Calculated properties

disilicon dinitride oxide [No. 36], fluorine-for-oxygen substitution adjacent to a phosphorus-for-silicon substitution (F_O–P_Si), charge +1, spin 1/2, about C1 symmetry, nucleus: N with 1 P at 1.64 Å and 2 Si at 1.76 to 1.77 Å, 1.64 Å from the atom with the most spin by DD-PBE0 on HSE06 geometries => isotropic hyperfine parameter A_iso of ¹⁴N 15.6 MHz, dipolar hyperfine coupling T of ¹⁴N (A∥ = A_iso + 2T) 5.66 MHz, CQ(¹⁴N) -2.74 MHz, Voronoi atomic spin population ρ 0.098 electrons
w-aluminum nitride, calcium-for-aluminum substitution adjacent to a silicon-for-aluminum substitution (Ca_Al–Si_Al), charge +1, spin 1/2, about C1 symmetry, nucleus: N with 4 Al at 1.86 to 1.91 Å, 2.79 Å from the atom with the most spin by HSE => isotropic hyperfine parameter A_iso of ¹⁴N 3.78 MHz, dipolar hyperfine coupling T of ¹⁴N (A∥ = A_iso + 2T) 3.49 MHz, CQ(¹⁴N) -0.10 MHz, Voronoi atomic spin population ρ 0.060 electrons, atomic s spin population ρs (PAW sphere) 0.002 electrons, p-orbital spin population in the atom's PAW sphere 0.045 electrons
h-boron nitride [No. 194], silicon-for-boron substitution adjacent to a vacancy on the nitrogen sublattice (Si_B–V_N), at the measured lattice, charge -1, spin 1/2, about C2 symmetry, nucleus: N with 3 B at 1.40 to 1.44 Å, 2.76 Å from the atom with the most spin, mean of 2 alike by DD-PBE0 on HSE06 geometries => isotropic hyperfine parameter A_iso of ¹⁴N 2.81 MHz, dipolar hyperfine coupling T of ¹⁴N (A∥ = A_iso + 2T) 1.29 MHz, CQ(¹⁴N) 0.59 MHz, Voronoi atomic spin population ρ 0.018 electrons
beta-silicon nitride [No. 176], interstitial iridium (Irᵢ), charge 0, spin 1/2, about C1 symmetry, nucleus: N with 3 Si at 1.75 Å, 2.76 Å from the atom with the most spin by DD-PBE0 on HSE06 geometries => isotropic hyperfine parameter A_iso of ¹⁴N 7.04 MHz, dipolar hyperfine coupling T of ¹⁴N (A∥ = A_iso + 2T) 1.80 MHz, CQ(¹⁴N) -1.74 MHz, Voronoi atomic spin population ρ 0.039 electrons
wurtzite GaN [P63mc], In on Ga's site next to a vacancy of Ga, charge 0, spin 3/2, about Cs symmetry, nucleus: N with 3 Ga at 1.94 Å, with the most spin by DD-PBE0 on HSE06 geometries => isotropic hyperfine parameter A_iso of ¹⁴N 10.8 MHz, dipolar hyperfine coupling T of ¹⁴N (A∥ = A_iso + 2T) 12.0 MHz, CQ(¹⁴N) 3.74 MHz, Voronoi atomic spin population ρ 0.787 electrons